Calculated properties

Calculations on the hydrogen–oxygen complex (H_i–O_i) in β-Si3N4 (μ_tot(q = -2) = 1 μB, μ_tot(q = -3) = 0 μB, q = -2 in a metastable atomic configuration) with DD-r2SCAN (remark: one charge is never the lowest (negative U); the pair isn't bound at some charges) yield a transition level above valence band (-2/-3) of 3.24 eV and a transition level below conduction band (-2/-3) of 3.71 eV.

With DFT-r2SCAN, we obtain for an O atom (bonded to 3 In and 1 Zn at 2.00 to 2.39 Å) in amorphous In-Zn-O with In:Zn = 1:1 (defect-free quenched configuration #1) (remark: such values missed their lab check; a learned potential made the glass) a quadrupole coupling C_Q of ¹⁷O of 2.37 MHz and a field-gradient asymmetry η of 0.84.

With DFT-r2SCAN, we obtain for a Ga atom (neighbours O at 1.86, 1.89 and 1.90 Å; H at 1.60 Å; nearest metal Ga at 2.99 Å; 1.6 Å from the defect) at interstitial H (charge -1; as H on metal; nearest metals Ga at 1.6 Å, Ga at 2.1 Å, Zn at 2.9 Å, Ga at 3.2 Å and Ga at 3.2 Å) in amorphous In-Ga-Zn oxide (In:Ga:Zn = 2:1:2) (remark: not checked against measurements; a learned potential made the glass; usually not the lowest form at this charge; without the cell's charged background, about 0.2 eV higher per unit of positive charge; with the core hole its sign may differ) an initial-state Ga 1s binding-energy shift (relative to its element's mean in the defect-free film) of 0.20 eV and an initial-state Ga 1s binding-energy shift (relative to the same atom without the defect) of -0.14 eV.

With r2SCAN + Boltzmann transport with a constant mean free path, we obtain for Pd2Si in P-62m (at the r2SCAN equilibrium geometry) (remark: not checked against measurements) a transverse orbital magnetoresistance Δρ/ρ (averaged over three axes, with field times mean free path at 100 T nm) of 1.9 %, a transverse orbital magnetoresistance Δρ/ρ (averaged over three axes, with field times mean free path at 1000 T nm) of 50 %, a longitudinal orbital magnetoresistance Δρ/ρ (averaged over three axes, with field times mean free path at 100 T nm) of 0.56 % and a longitudinal orbital magnetoresistance Δρ/ρ (averaged over three axes, with field times mean free path at 1000 T nm) of 12 %.

Calculations on wurtzite Al0.67Sc0.33N doped with 16.7% B on the cation sites ((0001) thin film, in-plane biaxial strain +2%, one Al24Sc16B8N48 quasirandom supercell, homogeneous ferroelectric switching along the path through the planar h-BN-like configuration) with HSE06 on r2SCAN+rVV10 geometries (remark: not checked against measurements) yield a switching barrier of 215.0 meV per formula unit.

With ωB97M-V/C-PCM//B3LYP-D4, we obtain for the aqueous cleavage of the Si-O bond of Si(OH)-O at a corner of the cage Si4O6, whose other corners bear H (a cluster model of SiO2) by F⁻ (with 3 extra explicit water molecules and 1 M etchant, via an associative route) (remark: this method missed its lab check) a Gibbs energy barrier at 25 °C (largest rise from the reactants or any minimum reached first) of 30.0 kJ/mol and a log10 of the Eyring rate per bond in s⁻¹ (25 °C, 1 mol/L of etchant) of 7.5.

With PBEsol on HSE06 geometries, we obtain for the silicon–vacancy complex (SiHf–VO) in monoclinic HfO2 (charge +1, spin 1/2, on the O site with 3 Hf at a mean 2.08 Å, about C1 symmetry, nucleus: Hf with 6 O at 2.02 to 2.24 Å, with the most spin) (remark: hardly checked against measurements for such a metal; this charge is never the stable one; the orbital term is left out, and may be large; the isotropic part lacks core polarization) an isotropic ¹⁷⁷Hf hyperfine coupling a of 256 MHz and an axial ¹⁷⁷Hf hyperfine coupling b (A∥ = a + 2b) of 15.3 MHz.

With B2GP-PLYP-D3(BJ)//ωB97X-D3(BJ), we obtain for gaseous HfMe3⁻ (singlet, anion of: trimethylhafnium) an electronic energy of the triplet relative to the singlet of 0.74 eV.

With r2SCAN+rVV10, we obtain for a full inhibitor layer of pyridine (bound by pyridine → C5H4N* + ½ H2) on Mo(110) (clean surface) (1.54 nm² surface unit cell, packing density 4.6 molecules/nm²) a mean length of the C-Mo bonds to the surface of 2.32 Å, a mean length of the N-Mo bonds to the surface of 2.28 Å, a mean Bader charge of a molecule's largest adsorbed fragment of -0.95 e and a change in the cell's dipole moment from the uninhibited surface (positive if its positive end points outward) of 1.82 e Å.

Calculations on gaseous CoCl(NH2) (name: amidochlorocobalt) with binary-encounter-Bethe (BEB) theory on Hartree-Fock orbitals with an ωB97M-V threshold (remark: not checked against measurements; Hartree-Fock's electronic state may differ from DFT's) yield a total electron-impact ionization cross section at 10 eV of 0.0340 Å², a total electron-impact ionization cross section at 12 eV of 0.277 Å², a total electron-impact ionization cross section at 15 eV of 1.38 Å², a total electron-impact ionization cross section at 20 eV of 3.26 Å², a total electron-impact ionization cross section at 30 eV of 5.83 Å² and a total electron-impact ionization cross section at 50 eV of 8.05 Å².

Calculations on an isolated pair of neutral F and Ti atoms (lowest electronic state found, relative to the separate atoms) with scalar-relativistic LDA (remark: not checked against measurements) yield an interaction energy (0.4 Å apart) of 874.5 eV, an interaction energy (0.45 Å apart) of 639.8 eV, an interaction energy (0.5 Å apart) of 465.2 eV, an interaction energy (0.6 Å apart) of 244.1 eV, an interaction energy (0.7 Å apart) of 132.5 eV and an interaction energy (0.8 Å apart) of 74.77 eV.

Calculations on an O atom (bonded to 2 Ga and 1 Zn; 3.98 Å from the defect) at an O vacancy (charge 0; the missing O was bonded to 2 In and 1 Ga; nearest metals In at 1.5 Å, Ga at 1.7 Å, In at 2.5 Å, Zn at 3.2 Å and In at 3.5 Å) in reduced-density amorphous InGaZnO4 (ρ = 5.53 g cm⁻³) with DFT-r2SCAN (remark: such values missed their lab check; a learned potential made the glass) yield a quadrupole coupling C_Q of ¹⁷O of 4.82 MHz and a field-gradient asymmetry η of 0.49.

Calculations on S adatom on freestanding monolayer 1T-SnS2 with DFT-HSE06 (remark: not checked against measurements) yield a formation energy when neutral (from α-S) of 0.92 eV, a formation energy when neutral (Sn-rich) of 1.60 eV and a formation energy when neutral (S-rich) of 0.92 eV.

With DFT-HSE06, we obtain for a ruthenium atom occupying a gallium lattice site (RuGa) in cubic GaSb a distance from the Ru atom to its nearest neighbour, Sb (charge +1) of 2.55 Å, a displacement of the Ru atom from the lattice site (charge +1) of 0.12 Å, a distance from the Ru atom to its nearest neighbour, Sb (charge 0) of 2.55 Å, a displacement of the Ru atom from the lattice site (charge 0) of 0.04 Å, a distance from the Ru atom to its nearest neighbour, Sb (charge -1) of 2.51 Å and a displacement of the Ru atom from the lattice site (charge -1) of 0.29 Å.

Calculations on one O atom on free-standing pristine monolayer h-BN with rev-vdW-DF2 on r2SCAN+rVV10 geometries (remark: r2SCAN+rVV10 missed the one such barrier measured; bonds of the sheet break open; the atom probably desorbs more easily than it passes; partly strain, at r2SCAN+rVV10's lattice constant) yield a barrier to pass through the sheet from where it lands of 3.57 eV.

Calculations on bond cleavage in Mo(NH3)F5* yielding Mo(NH3)F4* and F* on the Mo/N-terminated (001) facet of β-phase Mo2N with harmonic transition-state theory on RPBE//rev-vdW-DF2 yield a log10 of the forward rate constant in s⁻¹ (200 °C) of 13.0, a log10 of the forward rate constant in s⁻¹ (300 °C) of 13.1, a log10 of the forward rate constant in s⁻¹ (400 °C) of 13.1 and a log10 of the backward rate constant in s⁻¹ (300 °C, per site at unit coverages) of -6.1.

Calculations on the aqueous conversion of [Cd(C6H4O2)(H2O)3] (distorted square pyramidal, singlet, ligand bound by 2 phenolic O) to [Cd(C6H5O2)(OH)(H2O)3] (trigonal bipyramidal, singlet, ligand bound by 1 phenolic O, protonated at phenolic O) (balanced by liquid water; ligand, in any protonation state: catecholate) with LC-ωPBE-D3(BJ)/SMD//B3LYP-D4 with no outer waters (remark: not checked against measurements) yield a standard Gibbs energy change at 25 °C of 22.5 kJ/mol.

Calculations on the cyclic adsorbate cyclo[CCCCH(O)CH] on a Ru(10-15) slab with rev-vdW-DF2 yield a shortest bond from adsorbate O to surface Ru of 2.06 Å, a shortest bond from adsorbate C to surface Ru of 2.07 Å, a O-C bond length within the adsorbate of 1.47 Å, a longest C-H bond length within the adsorbate of 1.10 Å and a longest C-C bond length within the adsorbate of 1.54 Å.

With r2SCAN+rVV10, we obtain for TiO2:Sn (rutile, 1 Sn_Ti in 8 f.u.) (C2/m structure, constrained to the RuO2 lattice in the (110) film plane) (remark: not checked against measurements) a strain energy relative to the stress-free cell of 70.6 meV per formula unit, a mean in-plane stress (positive if tensile) of 2.1 GPa, a strain imposed on the film's plane through the basal lattice constant (positive if tensile) of -3.12 % and a strain imposed on the film's plane through lattice constant c (positive if tensile) of 4.13 %.

Calculations on a surface Si atom (bonded to 3 Co and Si, and to Cl and W of the adsorbate; 0.1 Å above the adsorbate-free surface's top heavy atom) beside reacted WCl5 (split into Cl2W (on Co and Si), 2 × Cl (on Si) and Cl (on Co and Si)) on clean CoSi2(111) surface with Si–Co–Si trilayer termination (0.91 nm⁻² coverage) with r2SCAN on r2SCAN+rVV10 geometries (remark: other products may be lower) yield a Bader charge of Si (ground state) of 0.79 e and a Bader charge of Si (with the core hole, counting its charge) of -0.11 e.

Calculations on gaseous Hf(NCO)3⁻ (anion of: tris(isocyanato)hafnium) with ωB97M-V//ωB97X-D3(BJ) yield a ground-state spin multiplicity of 1.

With HSE06 on r2SCAN geometries, we obtain for a Ga atom (bonded to 4 O at 1.84 to 1.94 Å) in amorphous Ga-Zn-O with Ga:Zn = 5:1 (defect-free quenched configuration #1) (remark: such values missed their lab check; a learned potential made the glass) a quadrupole coupling C_Q of ⁷¹Ga of -13.5 MHz.

With RPBE ΔSCF on r2SCAN+rVV10 geometries, we obtain for a C atom (bonded to 3 H and Si; one of 9 alike) of gaseous tris(trimethylsilyl)antimony (Sb(SiMe3)3) (isolated molecular species) (remark: its lab check passed, but lacked some of these elements) a core-level C 1s binding energy (from the vacuum level, calibrated to one measured line) of 289.50 eV and a core-level C 1s binding-energy shift (relative to C bonded to 4 H in gaseous CH4) of -1.34 eV.

Calculations on the gas-phase dissociation FeCpH(CO) → FeH(CO) + Cp with PBE0-D3(BJ)//ωB97X-D3(BJ) (remark: not checked against measurements) yield a bond dissociation energy at 0 K of 2.98 eV.

Calculations on SrNi2Sb2 in I4/mmm (at the r2SCAN equilibrium geometry) with r2SCAN with spin–orbit coupling + Boltzmann transport with a constant mean free path (remark: the same calculation in r2SCAN missed its lab check) yield an ordinary weak-field Hall coefficient at 295 K (negative if electron-like) (field along a) of 2.16 ×10⁻¹⁰ m³/C, an ordinary weak-field Hall coefficient at 295 K (negative if electron-like) (field along c) of -0.242 ×10⁻¹⁰ m³/C and an ordinary weak-field Hall coefficient at 295 K (negative if electron-like) (averaged over directions) of 1.36 ×10⁻¹⁰ m³/C.

With DD-RSH-CAM, we obtain for a beryllium substitutional (BeC) in diamond (C) a transition level above valence band (+1/0) of 0.62 eV, a transition level below conduction band (+1/0) of 4.93 eV, a transition level above valence band (0/-1) of 1.12 eV, a transition level below conduction band (0/-1) of 4.44 eV, a transition level above valence band (-1/-2) of 2.32 eV and a transition level below conduction band (-1/-2) of 3.23 eV.

Calculations on an O atom (bonded to 2 Ga and 1 Zn; 3.08 Å from the defect) at an O vacancy holding one H (charge -1; as H on metal; the missing O was bonded to 3 Ga; nearest metals In at 1.6 Å, Zn at 1.7 Å, In at 2.6 Å, Ga at 2.7 Å and Zn at 3.9 Å) in amorphous oxide with a metal composition of In:Ga:Zn = 1:2:1 with LAK on r2SCAN geometries (remark: such values missed their lab check; a learned potential made the glass; metals trap two of the electrons, and in HSE06 such forms are almost never as stable as charge +1) yield a quadrupole coupling C_Q of ¹⁷O of -4.24 MHz.

With DFT-r2SCAN, we obtain for interstitial Nb in diamond cubic Si in Fd-3m (in its lowest form at each charge) a transition level above valence band (0/-1) of 0.64 eV, a pressure coefficient of the transition level's height above the valence band (0/-1) of -16 meV/GPa and a pressure coefficient of the transition level's depth below the conduction band (0/-1) of -1 meV/GPa. Experimentally, Si (Fd-3m) has a defect level below the conduction band of 0.28 eV (single crystal, for Nb, acceptor, interstitial, DLTS).

With RPBE//rev-vdW-DF2, we obtain for the reaction Al(C2H5)(EtCp)* → Al(C2H5)* + (EtCp)* on Al-terminated RuAl(100) (remark: this method puts whole depositions too far uphill) a reaction energy (each species adsorbed separately) of 0.08 eV.

With HSE06-D3(BJ)//r2SCAN+rVV10, we obtain for an inhibitor layer of aniline (bound by aniline + OH* → C6H6N* + H2O) on wurtzite CoO(0001) with 5.7 bridging OH per nm² (a model of cobalt's native oxide) (1.40 nm² cell) (remark: r2SCAN+rVV10 missed its lab check on layers' densities and losses) a saturation coverage (until sites run out or further molecules gain over 0.5 eV less than the first) of 3.6 molecules per nm².

With r2SCAN-D4//ωB97X-D3(BJ), we obtain for the gas-phase dissociative electron attachment e⁻ + MoCp(CO)2 → Mo(CO)2⁻ + Cp (remark: not checked against measurements) a thermochemical threshold energy at 0 K of 2.82 eV.

With r2SCAN+rVV10//rev-vdW-DF2, we obtain for the reaction cyclo[CH2CH2CH2CHCHCH]* → chd* + H* on Al-terminated Al3Ti(110) (chd: 1,3-cyclohexadiene) (remark: not checked against measurements) a reaction energy (each species adsorbed separately) of 0.74 eV.